DFT results

monoclinic BC$_{24}$NSi$_{26}$ [No. 6] / r2SCAN / volume 10.4 Å³ per atom
orthorhombic mercury zinc sulfide (Hg$_{2}$Zn$_{3}$S$_{5}$) [No. 44] / r²SCANh / volume 21.8 Å³ per atom